## VWSn in I4/mmm, (110) surface, 6.7 Å film
WC results
remark: doubtful
magnetic moment per atom: 0.29 Bohr magnetons per atom

## chalcopyrite-type CuPN2, Mo on the P site, dopant: Mo, 10%
SOGGA11-X results
remark: doubtful: differences from other cells or methods may come from unequal k-meshes, smearings or other settings
highest spin moment of any atom: 0.852 Bohr magnetons

## LaNiGe in P6_3/mmc, neutral La vacancy, 24-atom supercell, elemental reference states
r²SCAN results
formation energy: 4.62 eV

## HfZr4TiN6 in P3m1, Sn substituting for Zr (site 1 of 4), 1 in 16
r2SCAN+rVV10+SOC results
energy of substitution: 6.65 eV